crystal, space group, system, method, remark, result
Na2SrCoO4, I-4, "(100) surface, 11.4 Å film", r²SCAN+rVV10, -, magnetic moment 0.38 μB/atom
hexagonal VRu3, P6_3/mmc, -, PET-OMat-S (machine-learned potential), -, volume per atom 13.7 A^3/atom
PdNi4, -, "(110) slab, ~9 Å thick ({100} of the parent cubic lattice), outermost Pd replaced by Pt", HISS, "doubtful: the run may have ended in a false, metastable or unconverged electronic or spin state", workfunction 4.87 eV
orthorhombic Ga4NP2Sb, Pmm2, "substitutional Se on the Sb site (Se_{Sb}), site fraction 1/4", DFT-LDA, -, mean density of states in a window of roughly ±0.4 eV centred on E_F 0.138 states/eV per atom